CaAlSnH (P3m1, #156)
functional: DFT (LDA)
average volume per atom: 19.2 Å³/atom